When LN-type ZnTiO3 is calculated with derived from a search for surface states (r2SCAN) (remark: a learned potential puts a cut that couldn't be used 0.18 J/m² lower), the fraction of the bulk semilocal band gap retained at the surface is 85 %.

When ordered Ga1.75Al0.25O3 in P-1 is calculated with derived from a search for surface states (r2SCAN), the fraction of the bulk semilocal band gap retained at the surface is 96 %.